DFT results

Formula; Case; Functional; Remark; Result
N_W defect 4.4 Å below the W(110) surface; N relaxes off the site; r2SCAN+rVV10 on rescaled rev-vdW-DF2 geometries; the same calculation in rev-vdW-DF2 missed its lab check on pure metals; ΔE_sub (N from NH3(g) − 3/2 H2(g), W to W(s)) 3.31 eV
the gas-phase dissociation In(acac)3 → In(acac)2 + acac; acac: acetylacetonato; PBE0-D3(BJ)//ωB97X-D3(BJ); not checked against measurements; bond strength (BDE, 0 K) 3.73 eV
SiH2F2/Mo(110); -; rev-vdW-DF2; "this method missed its lab check; some starts fell apart, so it may be short-lived"; "binding energy to the surface (negative if bound) -2.09 eV; formation energy relative to HF(g), SiH4(g) and H2(g) -4.56 eV"
zinc-blende boron arsenide; defect pair of an interstitial H atom and an As antisite on the B site (H_i–As_B), in its lowest form at each charge; HSE; not checked against measurements; "E_f(strained) − E_f(unstrained) for q = +1 at EF = E_VBM, hydrostatic ΔV/V0 = -1.5% 282 meV; E_f(strained) − E_f(unstrained) for q = +1 at EF = E_VBM, hydrostatic ΔV/V0 = +1.5% -274 meV; E_f(ε) − E_f(0) for charge state q = +1 with EF at the VBM, biaxial strain ε = -2% in the (001) plane, most favorable orientation 682 meV; E_f(ε) − E_f(0) for charge state q = +1 with EF at the VBM, biaxial strain ε = +2% in the (001) plane, most favorable orientation -365 meV; change in defect formation energy at -1% strain under uniaxial stress along [110] for charge state +1, most favorable orientation, Fermi level at the VBM 193 meV; change in defect formation energy at +1% strain under uniaxial stress along [110] for charge state +1, most favorable orientation, Fermi level at the VBM -108 meV"
initially bare monoclinic ZrO2(-111), after adsorbing 5.3 HCl per nm²; removal of one surface atom as ZrCl4(g), 1.33 nm² cell; rev-vdW-DF2//r2SCAN+rVV10; "not checked against measurements; a rebuilt layer, which a real surface needn't reach; an upper bound"; minimum removal energy over the sites sampled, any ligands coming from the surface 5.54 eV
a-InZnO (In:Zn = 1:3); "Zn atom (neighbours O at 1.94, 1.94 and 1.98 Å; nearest metal Zn at 2.93 Å; 1.85 Å from the defect) with the most spin in its sphere at an O vacancy (charge +1; the missing O was bonded to 1 In and 3 Zn; nearest metals Zn at 1.9 Å, Zn at 2.0 Å, Zn at 2.4 Å, In at 2.6 Å and Zn at 3.1 Å)"; r²SCAN; "a learned potential made the glass; it may ionize in a larger cell; this form is never the stable one in HSE06"; "s-like net spin within the atom's PAW radius 0.035 electrons; p contribution to the atom's net spin in its projector augmented-wave (PAW) sphere 0.031 electrons; nd↑ − nd↓ in the atom's PAW sphere 0.004 electrons"
gallium phosphide; C incorporated on the P sublattice (C_P), charge -1; r²SCAN; -; isotropic on-site force constant of C 15.7 eV/Å²
an extra Na atom in amorphous Si4O5N2; charge 0, mean over cells; HSE06 on r2SCAN geometries; "not checked against measurements; a learned potential made the glass; charge or spin leaves the guest in some cells"; migration barrier over 10 Å from the lowest-energy site 1.40 eV
SiH4* → SiH3* + H* on Si-terminated C54-TiSi2(111) with 10.3 Cl/nm² preadsorbed; 1.36 nm² cell; rev-vdW-DF2; "this method missed its lab check on clean surfaces' barriers; the layer has a lower arrangement that the search missed; the surface itself rearranges; counts from the reactant's rearranged layer; the top may be too high, as its layer is in a higher form than the reactant's; may include a further rebuilding of the surface; the clean surface's value is doubtful; it binds differently on the clean surface"; coverage-induced shift of the transition-state energy from its clean-surface value, both relative to the gas phase 1.13 eV
the reaction CCHC* → CHC* + C* on Ru(10-15); -; harmonic transition-state theory on rev-vdW-DF2; this method missed its lab check on barriers; "base-10 logarithm of the forward reaction rate constant in s⁻¹ at 200 °C 5.6; base-10 logarithm of the forward reaction rate constant in s⁻¹ at 300 °C 7.0; base-10 logarithm of the forward reaction rate constant in s⁻¹ at 400 °C 7.9; log10 of the backward rate constant in site⁻¹ s⁻¹ at 300 °C and unit coverages -0.6"
gaseous GeHCl2; name: dichlorogermyl radical; ωB97X-D3(BJ); -; "harmonic vibrational frequency of mode 1 of 6 (ascending order) 144 cm^-1; harmonic vibrational frequency of mode 2 of 6 (ascending order) 426 cm^-1; harmonic vibrational frequency of mode 3 of 6 (ascending order) 441 cm^-1; harmonic vibrational frequency of mode 4 of 6 (ascending order) 600 cm^-1; harmonic vibrational frequency of mode 5 of 6 (ascending order) 664 cm^-1; harmonic vibrational frequency of mode 6 of 6 (ascending order) 2077 cm^-1"
gaseous SnH3(NCO)⁺; doublet, cation of: trihydrido(isocyanato)tin; ωB97X-D3(BJ); -; "net atomic charge of tin in the Hirshfeld scheme 0.71 e; partial charge per H atom (Hirshfeld) -0.01 e; Hirshfeld charge on the isocyanato ligand 0.33 e; Hirshfeld spin density on Sn 0.02; per-atom H Hirshfeld spin population 0.02; Hirshfeld spin population on the isocyanato ligand 0.96"
aluminum nitride; O incorporated on the N sublattice (O_N), charge +1, no free-carrier scattering, averaged over directions; r2SCAN + T-matrix and Boltzmann transport; "this method missed its lab check on dopants that give free carriers; the defect's scattering is probably a little low"; "lattice thermal conductivity at 300 K for a defect concentration of 1 × 10¹⁷ cm⁻³ 344 W/(m K); lattice thermal conductivity at 300 K for a defect concentration of 1 × 10¹⁸ cm⁻³ 344 W/(m K); κph (T = 300 K, n_def = 1 × 10¹⁹ cm⁻³) 338 W/(m K); lattice thermal conductivity at 300 K for a defect concentration of 1 × 10²⁰ cm⁻³ 298 W/(m K); κ_lat(300 K) at a defect concentration of 1×10²¹ cm⁻³ 186 W/(m K)"
amorphous In-Ga-Zn oxide (In:Ga:Zn = 2:1:1); "Zn atom (bonded to 4 O; 3.05 Å from the defect) (the higher in coupling of 2 such) at an O vacancy holding two H (charge 0; as two H on metals; the missing O was bonded to 2 Ga and 1 Zn; nearest metals Ga at 1.9 Å, Zn at 1.9 Å, Ga at 2.2 Å, Ga at 2.8 Å and In at 3.6 Å)"; HSE06 on r2SCAN geometries; "such values missed their lab check; a learned potential made the glass; includes a lasting rearrangement of the glass"; ⁶⁷Zn quadrupolar coupling constant C_Q 22.7 MHz
amorphous InGaZnO_x (In/Ga/Zn molar ratio 1/2/1); Ga atom (bonded to 4 O at 1.81 to 1.89 Å) (the 3rd highest in coupling of 3 such), defect-free, quenched sample 4; r²SCAN; "such values missed their lab check; a learned potential made the glass"; "⁷¹Ga quadrupolar coupling constant C_Q -14.2 MHz; quadrupolar asymmetry parameter ηQ 0.66"
amorphous In-Ga-Zn oxide (In:Ga:Zn = 3:1:1); "O atom (bonded to 3 In and 1 Zn; 3.05 Å from the defect) at an O vacancy (charge 0; the missing O was bonded to 3 In and 1 Ga; nearest metals In at 1.7 Å, Ga at 1.7 Å, In at 2.6 Å, In at 2.8 Å and In at 3.5 Å)"; LAK on r2SCAN geometries; "such values missed their lab check; a learned potential made the glass"; ¹⁷O NMR quadrupolar coupling parameter C_Q -2.03 MHz